Computed values

Task: estimate the WC result for a (11-20)-oriented surface of GaBP2 in P3m1, trigonal (3.5 Å thick).
Answer: ionization energy 5.51 eV

Task: estimate the DFT (PBEsol) result for a (11-20)-oriented surface of ordered Cd0.5Zn0.5Se in P3m1, trigonal (8.3 Å thick).
Answer: E_vac − E_CBM 4.08 eV